Computed values

DFT-PBEsol predicts that TiInSn (Cmcm) has a ΔEf of -0.22 eV atom⁻¹.

vdW-DF2 predicts that CuS2O7 (P-1) (remark: doubtful: it includes the strain energy of another functional's geometry) has a ΔEf of -1.09 eV atom⁻¹.